Simulation summary

crystal  space group  case  functional  WF [eV]
Ti3V2N4  C2/m  (001) surface, 12.4 Å film  DFT (PBEsol)  3.82
(100)-oriented SrRuFeGe2 surface  No. 119  4.1 Å thick film  DFT (PBEsol)  3.84